Q: What does r2SCAN+rVV10 + harmonic transition-state theory on rescaled r2SCAN geometries and vibrations give for He_{i} diffusion in tantalum mononitride (P-62m) (slowest diffusion direction, parallel to the (001) plane) (remark: not checked against measurements; most of the impurity would be trapped at vacancies, so a measured diffusivity would be lower)?
A: The log10 of the diffusivity in m²/s (100 °C) is -43.9, the log10 of the diffusivity in m²/s (400 °C) is -27.1, the log10 of the diffusivity in m²/s (800 °C) is -19.4, the activation energy of diffusion (Arrhenius slope at 400 °C) is 2.77 eV and the log10 of the diffusion prefactor D0 in m²/s (400 °C) is -6.3.

Q: What does r2SCAN+rVV10 + harmonic transition-state theory on rescaled r2SCAN geometries and vibrations give for Ar migration by the interstitial mechanism in Ti2N (P42/mnm) (in the slowest direction, within the (001) plane) (remark: not checked against measurements; one saddle of the network is mostly a move of host atoms, with an assumed prefactor; in at least one functional the barrier is too small to resolve; rough, as the barrier is comparable to kT)?
A: The log10 of the diffusivity in m²/s (100 °C) is -41.7, the log10 of the diffusivity in m²/s (400 °C) is -26.1, the log10 of the diffusivity in m²/s (800 °C) is -18.9, the activation energy of diffusion (Arrhenius slope at 400 °C) is 2.59 eV and the log10 of the diffusion prefactor D0 in m²/s (400 °C) is -6.7.

Q: What does RPBE + harmonic transition-state theory on rescaled r2SCAN geometries and vibrations give for O_{i} diffusion in niobium(IV) carbide (Fm-3m) (resting state: O_C + kicked-out C) (remark: not checked against measurements; most of the impurity would be trapped at vacancies, so a measured diffusivity would be lower; reaching this path from the most stable site may cost more)?
A: The log10 of the diffusivity in m²/s (100 °C) is -26.8, the log10 of the diffusivity in m²/s (400 °C) is -18.4, the log10 of the diffusivity in m²/s (800 °C) is -14.6, the activation energy of diffusion (Arrhenius slope at 400 °C) is 1.39 eV and the log10 of the diffusion prefactor D0 in m²/s (400 °C) is -8.0.

Task: estimate the PBEsol + harmonic transition-state theory on rescaled r2SCAN geometries and vibrations result for B_{i} diffusion in Al3 Ru2 (I4/mmm) (direction of minimum diffusion coefficient: [001]) (remark: not checked against measurements).
Answer: log10 of the diffusivity in m²/s (100 °C) -34.7, log10 of the diffusivity in m²/s (400 °C) -21.6, log10 of the diffusivity in m²/s (800 °C) -15.6, activation energy of diffusion (Arrhenius slope at 400 °C) 2.16 eV and log10 of the diffusion prefactor D0 in m²/s (400 °C) -5.5